Computed values

Crystal	System	Functional	Remark	Smallest bond length d(Al–Ru) [angstrom]	max. Al-Ru bond distance [angstrom]	r(Al-Al) [angstrom]	Al(surface)-N(adsorbate) bond distance [angstrom]	Al(surface)-Si(adsorbate) bond distance [angstrom]
bare RuAl(110)	surface Al atom (bonded to 6 Ru and 2 Al, and to N and Si of the adsorbate; 0.2 Å above the adsorbate-free surface's top heavy atom) beside reacted SiH2(NMe2)2 (split into C4H12N2Si (on Al and Ru) and 2 × H (on Ru)), coverage 1.00 per nm²	r2SCAN+rVV10	other products may be lower	2.57	2.67	2.99	2.18	2.62